Simulation summary

According to r2SCAN molecular dynamics, the recoil ejection of Si(OH) from the surface of Si(111), with one OH on each top Si atom (7.871 eV of recoil energy imparted along the outward normal to the entire Si(OH) moiety, attached via 3 Si–Si bonds with its Si lying 2.15 Å beneath the topmost atom, 1.15 nm² simulation cell, 0 K, single run) has a Si(OH) height at 8.8 fs relative to its initial position of 0.500 angstrom, a Si(OH) height at 19.3 fs relative to its initial position of 1.03 angstrom, a Si(OH) height at 31.3 fs relative to its initial position of 1.50 angstrom, a Si(OH) height at 47.8 fs relative to its initial position of 2.01 angstrom, a Si(OH) height at 67.3 fs relative to its initial position of 2.52 angstrom and a Si(OH) height at 88.3 fs relative to its initial position of 3.00 angstrom.
At the r2SCAN molecular dynamics level, the recoil ejection of Si(OH) from the surface of α-cristobalite SiO2(101) with 4.9 single silanols per nm² (kick along the outward normal to the group Si(OH) as a whole, which has 3 Si-O bonds to the surface and whose Si lies 1.59 Å below the highest atom, 1.63 nm² cell at 0 K, one trajectory after a recoil of 25.19 eV) shows a Si(OH) height at 5.23 fs relative to its initial position of 0.530 angstrom, a Si(OH) height at 10.66 fs relative to its initial position of 1.03 angstrom, a Si(OH) height at 17.54 fs relative to its initial position of 1.55 angstrom, a Si(OH) height at 25.41 fs relative to its initial position of 2.04 angstrom, a Si(OH) height at 34.8 fs relative to its initial position of 2.53 angstrom and a Si(OH) height at 45.87 fs relative to its initial position of 3.03 angstrom.